When Bi on the Zn site in wurtzite ZnTe (1-in-18 replacement) is calculated with PBEsol (remark: doubtful: the moment doesn't fit the electron count, so bands are partly filled on this k-mesh), the total spin moment per cell is 0.750 μ_B and the maximum spin magnetic moment on a single atom is 0.174 μ_B. We ran SOGGA on the (100) surface of Rb3AuI2 (I4/mmm) (10.2 Å film) (remark: doubtful: it includes the strain energy of another functional's geometry) and found that its γ_surf is 0.2 J/m2. We ran HSE06 on Ta₄AuC₂As(112̄0) (#187) (film thickness 8.1 Å) and found that its theoretical energy gap is 0.0 eV. We ran PBEsol+DMFT on ordered CoGa₀.₅Al₀.₅(1 1 0) (#225) (film thickness 4.0 Å) and found that its theoretical energy gap is 0.0 eV. When Ti₂N(101̄0) (#162) (film thickness 11.8 Å) is calculated with r2SCAN, the work function Φ is 3.2 eV. When a neutral Te vacancy (site 7 of 9) in a sheet of Bi3InSb2Te9 (30-atom cell) is calculated with r2SCAN, the electron affinity χ is 4.5 eV. When the (001) surface of Gd2S3-type Y2O3 (Pnma) (6.4 Å film) is calculated with HSE06, the E_vac − E_VBM is 8.3 eV. When Mo₄Rh₅Zn(1 1 0) (#123) (film thickness 3.9 Å) is calculated with HSEsol, the theoretical energy gap is 0.0 eV. We ran r²SCAN+rVV10 on NiCuAl₂ (#160) and found that its D(E) averaged from about 0.2 eV below to about 0.2 eV above E_F is 0.419 states/eV per atom and its average band velocity magnitude at E_F is 5.461 10⁵ m/s. When Ca₂PbI₆ (#162) is calculated with HSE06+D3, the theoretical min. direct gap is 4.111 eV and the hole effective mass (harmonic mean over directions) is 2.122 mₑ. When a 2D sheet of HfSn₂S₄Se₂ (#12) (2 monolayers) is calculated with r²SCAN+D3(BJ), the E_vac − E_VBM is 6.3 eV. When neutral Si on the Pt site (5-fold site) in La₂Pt₃AgSi₄ (#115) (40-atom supercell, elemental reference states) is calculated with r2SCAN, the defect formation energy is 2.1 eV. We ran LDA on Al substituting for Ge (site 2 of 2) in La5Ge2Te (Fmmm) (1 in 8) (remark: doubtful: it includes the strain energy of another functional's geometry) and found that its energy of substitution is 1.2 eV. We ran r2SCAN on CaRh₂Ge₂(1 0 0) (#129) (film thickness 8.4 Å) and found that its D(E) averaged from about 0.2 eV below to about 0.2 eV above E_F is 0.376 states/eV per atom. When CrRh₂(0001) (#194) (film thickness 19.1 Å) is calculated with SCAN+rVV10, the D(E) averaged from about 0.2 eV below to about 0.2 eV above E_F is 0.712 states/eV per atom. When Sc₂Pt₁₁AuIn₂ (#139) is calculated with r2SCAN, the D(E) averaged from about 0.4 eV below to about 0.4 eV above E_F is 0.528 states/eV per atom. When a sheet of CuCN2 (Cmcm) (1 layer) is calculated with LDA, the work function Φ is 5.5 eV. When Ni substituting for Co in Co2ZnGe (P4/mmm) (1 in 16) is calculated with BEEF-vdW (remark: doubtful: it includes the strain energy of another functional's geometry), the energy of substitution is -0.3 eV. When Cs₂AgCuBr₆(1 0 0) (#139) (film thickness 11.1 Å) is calculated with SOGGA (remark: doubtful: it includes the strain energy of another functional's geometry), the γ_surf is 0.1 J/m2. When a neutral Ta-site vacancy (site 2 of 2) in Ta₂TiC₃ (#164) (48-atom supercell, elemental reference states) is calculated with PET-OMat-S (machine-learned potential), the defect formation energy is 4.9 eV. When InAl₂(112̄0) (#164) (film thickness 7.5 Å) is calculated with PBEsol (remark: doubtful), the D(E) averaged from about 0.2 eV below to about 0.2 eV above E_F is 0.436 states/eV per atom. When Sr on the Ba site in Ba₆ZrO₈ (#139) (1-in-12 replacement) is calculated with optB88-vdW, the theoretical maximum bandgap in the neighbourhood of the Fermi energy is 2.713 eV and the theoretical energy of the lowest unoccupied state relative to the highest occupied state is 2.713 eV. We ran GAM on As on the N site in cubic Hf₃N₄ (1-in-16 replacement) and found that its theoretical maximum bandgap in the neighbourhood of the Fermi energy is 1.090 eV and its theoretical energy of the lowest unoccupied state relative to the highest occupied state is 1.090 eV. In the lab, undoped Hf3N4 (cubic (c-Hf3N4), I-43d) shows a band gap of 1.8 eV. When a neutral Ta-site vacancy (site 2 of 2) in ordered Ta₀.₇₅Nb₀.₂₅W (#47) (32-atom supercell, elemental reference states) is calculated with r2SCAN, the defect formation energy is 5.2 eV.